DFT results

FeGeO3 clinopyroxene(001) surface (C2/c), 10.0 Å film
functional: r²SCAN
remark: doubtful: the gap is so narrow that the bands may be crossed or inverted
computed energy gap: 0.14 eV

TiMoC (R3m), Ta_Mo (site 2 of 2), 1 in 8
functional: MS-PBEl
density of states within about 0.4 eV of the Fermi energy: 0.731 states/eV per atom

Sr2SiGeS6 (Fm-3m)
functional: mBEEF
density of states within about 0.4 eV of the Fermi energy: 0.495 states/eV per atom

Pt3Pd7(100) surface (C2/m), 13.7 Å film
functional: HSEsol
electron work function: 5.14 eV

TiGeO4 (Cm), neutral V_O (site 5 of 8), 36-atom cell
functional: r²SCAN+rVV10
computed maximum bandgap in the neighbourhood of the Fermi energy: 1.901 eV
computed energy separation between the highest filled and lowest empty states: 1.901 eV

Sc2Zr2BiAs (I4mm), Pb_Bi, 1 in 5
functional: PET-OMat-S (machine-learned potential)
substitution energy E_sub: 0.39 eV

La2Cu3AuAs4 (C222)
functional: GGA-PBEsol
density of states within about 0.4 eV of the Fermi energy: 0.242 states/eV per atom

Zr3MoV2Si3 (Amm2)
functional: GGA-PBEsol
net spin moment: 0.29 μB per atom

TaNb2Mo2Si10 (Fmmm), neutral Si vacancy (next to 2 Mo, 5 Si and 3 Ta), 45-atom cell, from the pure elements
functional: vdW-DF3-opt1
remark: doubtful: it includes the strain energy of another functional's geometry
E_f: 3.15 eV

ScRhNiZn (F-43m)
functional: HSE
density of states within about 0.4 eV of the Fermi energy: 0.376 states/eV per atom

GaAl2PAs2(001) surface (Immm), 5.7 Å film
functional: v2-sregTM
density of states within about 0.2 eV of the Fermi energy: 0.491 states/eV per atom

SrTi2Nb2O6 (P4/mmm), neutral V_Ti, 44-atom cell, from the pure elements
functional: r²SCAN
E_f: 4.88 eV

Mg2IrCu3 (R-3m)
functional: DFT-LDA
density of states within about 0.4 eV of the Fermi energy: 0.414 states/eV per atom

Sb3Se2 (R-3m), neutral V_Sb (3-fold site), 35-atom cell, Sb-rich
functional: HSE06+D3(BJ)
remark: doubtful: it includes the strain energy of another functional's geometry
E_f: 0.74 eV

kagome FeGe, Cr_Fe, 1 in 18
functional: GGA-PBEsol
remark: doubtful
total magnetic moment per cell: 23.71 Bohr magnetons

enargite Cu3AsS4
functional: GGA-PBEsol
density of states within about 0.4 eV of the Fermi energy: 0.211 states/eV per atom

Rb2LiInF6 (Fm-3m), Tl substituting for Rb, 1 in 8
functional: HSE
computed maximum bandgap in the neighbourhood of the Fermi energy: 6.372 eV
computed energy separation between the highest filled and lowest empty states: 6.372 eV

Hf5VAg4 (Cmmm)
functional: r²SCAN
computed energy gap: 0.00 eV

BaCu2Al(10-10) surface (P63/mmc), 3.7 Å film
functional: r²SCAN+SOC
electron work function: 3.57 eV

Cd2Zn3S5 (Cm), neutral V_Cd (site 1 of 2), 30-atom cell
functional: r²SCAN+D4
remark: doubtful: the moment doesn't fit the electron count, so bands are partly filled on this k-mesh
total magnetic moment per cell: 1.327 Bohr magnetons
highest spin magnetic moment among all atomic sites: 0.213 Bohr magnetons

Au3Ag2In(100) surface (Pmmn), 9.6 Å film
functional: HISS
electron work function: 4.82 eV

TiRh2Al3 (P4/mmm), (110) surface, 8.3 Å film
functional: PET-OMAD-S (machine-learned potential)
surface energy γ: 1.88 J/m²

Sr3YPt8 (Cm), neutral V_Pt (site 4 of 4), 36-atom cell, from the pure elements
functional: r²SCAN+SOC
remark: doubtful: it includes the strain energy of another functional's geometry
E_f: 2.14 eV

SrIrZnGa (R3m), neutral V_Ir, 32-atom cell
functional: GAM
density of states within about 0.4 eV of the Fermi energy: 0.527 states/eV per atom